{"compound": "(As4S6)(S8)3", "space_group": "#1", "method": "r2SCAN+D4", "average volume per atom [Å³/atom]": 28}
{"compound": "TiTaAl2", "space_group": "#123", "method": "OFR2", "average volume per atom [Å³/atom]": 16}
{"compound": "Li3Ba3Lu2ScO9", "space_group": "#20", "method": "r2SCAN+rVV10", "calculated density [g/cm^3]": 6.61, "ΔE vs. competing phases [meV per atom]": 1, "E_coh per atom [eV atom⁻¹]": 5.94}
{"compound": "TaNi", "space_group": "P4/nmm", "system": "compare: mixture", "method": "LDA against the same mixture relaxed again", "formation energy with respect to competing phases (LDA) [meV per atom]": 57}
{"compound": "Li2Zn5TiS8", "space_group": "P-4", "system": "(110) surface", "method": "DFT-r2SCAN", "surface energy per unit area [J/m^2]": 0.7}
{"compound": "Zn11BeTe2Se10", "space_group": "P3m1", "method": "DFT-r2SCAN", "computed direct band gap [eV]": 0.89}
{"compound": "KAuO", "space_group": "#139", "method": "DFT-r2SCAN", "magnetization M [Bohr magnetons per atom]": 0.0}
{"compound": "CsZr12Ge12Sb8Te4", "space_group": "#139", "method": "r2SCAN+rVV10", "computed band gap [eV]": 0.0}
{"compound": "Rb2MgZn2Si2H12", "space_group": "#166", "method": "DD-RSH-CAM with spin-orbit coupling", "computed excess of the smallest direct bandgap over the fundamental bandgap at the DD-RSH-CAM level [eV]": 0.00}
{"compound": "BaCu3", "space_group": "#59", "method": "DFT-r2SCAN", "ΔH_f [eV atom⁻¹]": 0.0}
{"compound": "O3-NaScO2", "space_group": "#166", "method": "DFT-r2SCAN", "E_ST(h⁺) [eV]": 0.36, "hole polaron level above the VBM [eV]": 1.36}
{"compound": "RbSb", "space_group": "#14", "method": "the study of doping limits (r2SCAN+rVV10, against HSE06's band edges)", "p-type doping limit above the VBM [eV]": -0.56, "CBM energy minus n-type Fermi-level pinning energy [eV]": -0.39}
{"compound": "Al2Si7C7N2", "space_group": "#156", "method": "r2SCAN+rVV10", "ΔH_f [eV atom⁻¹]": -0.6}
{"compound": "Li4Zn2GaVS8", "space_group": "C2", "method": "DFT-HSE06", "computed band gap [eV]": 2.0}
{"compound": "GaO(NH2)", "space_group": "#3", "method": "r2SCAN+rVV10", "magnetization M [Bohr magnetons per atom]": 0.0}
{"compound": "Zn3Al6SiP4Se8", "space_group": "#121", "method": "DFT-r2SCAN", "shear modulus μ [GPa]": 35, "E [GPa]": 89}